DFT results

Q: What does HSE06 on r2SCAN geometries give for an In atom (bonded to 6 O at 2.12 to 2.24 Å) in amorphous InGaZnO4 of low density (5.53 g/cm³) (defect-free, quenched sample 3) (remark: such values missed their lab check, which had only other elements; a learned potential made the glass)?
A: The quadrupole coupling C_Q of ¹¹⁵In is -129 MHz.